Simulation summary

crystal & symmetry & system & method & remark & result \\
\hline
ZnCdO$_2$ & No. 156 & neutral Zn$_\text{i}$ center, 36-atom host supercell, chemical potentials taken from the elemental phases & PBE & - & defect formation energy 1.18 eV \\
1T-TiTe$_2$ & No. 164 & - & PBE+D3(BJ) & - & density of states within about 0.2 eV of the Fermi level 0.472 states/eV per atom; mean Fermi velocity 4.565 10⁵ m/s \\
HgCdTe$_2$(11-20) & No. 160 & film 4.7 angstroms in thickness & PBE & - & surface energy 0.12 J/m² \\
EuSrSi$_2$Ge$_2$ & No. 44 & - & PET-OMat-S (machine-learned potential) & - & volume 23.5 Å³ per atom \\
Ge$_2$SeTe & No. 11 & atomically thin sheet, 2-layer stack & vdW-DF-cx & doubtful: the cells may differ in a second way, such as a distortion that only some of them made, so their differences needn't come from the stated change & ionization potential 4.31 eV \\
In$_5$P$_2$As$_3$ & No. 44 & neutral V$_\text{In}$ center (next to 4 As), periodic cell with 30 atoms & PBE & - & mean outward shift of the defect site's first shell of neighbours -0.360 Å; largest shift of a host atom 0.396 Å \\
B20 RhGe & No. 198 & neutral Ge$_\text{Rh}$ center, 32-atom host supercell, Rh-rich regime & PBEsol & - & defect formation energy 4.19 eV \\
Cd2SSe & R3m & - & LDA & - & energy of formation -0.59 eV per atom \\
CdCaGeP$_2$ & No. 186 & - & PBEsol & - & lattice constant a 3.957 Å; lattice constant c 16.71 Å; density 4.208 g/cm³; mean distance to the nearest neighbour 2.570 Å; shortest distance between two atoms 2.509 Å \\
PbSnO2 & I-4m2 & sheet, 1 layer & rVV10 & - & electron affinity 2.49 eV \\
Ga$_4$C$_3$ & No. 166 & neutral V$_\text{C}$ center (6-fold site), periodic cell with 28 atoms & PBE & - & mean outward shift of the defect site's first shell of neighbours -0.046 Å; largest shift of a host atom 0.064 Å \\
(100)-oriented Y4SeSTe4 surface & Imm2, No. 44 & thickness t = 6.7 Å & LDA & - & surface energy 0.75 J/m² \\